Th3Co3Sb4 [I-43d, cubic] by r2SCAN -> ⟨V_Bader⟩(Th) 22.5 Å³, ⟨V_Bader⟩(Co) 15.5 Å³, ⟨V_Bader⟩(Sb) 27.4 Å³
Y10Al4Ge11 [C2/m, monoclinic] by r2SCAN -> ⟨V_Bader⟩(Y) 16.6 Å³, ⟨V_Bader⟩(Al) 17.2 Å³, ⟨V_Bader⟩(Ge) 27.3 Å³